Compound, Symmetry, System, Functional, Result
(111) PtBaSi surface, "P2₁3, No. 198", "terminated by half a layer of Ba over Pt and, on the other side, terminated by half a layer of Ba over Si", DFT-r2SCAN, average surface energy 1.07 J m⁻²; mean tensile surface stress averaged over in-plane directions 0.2 N/m
(001) ThSiTe surface, "I4/mmm, No. 139", terminated by Te over Th, r2SCAN+rVV10, surface energy γ 0.38 J m⁻²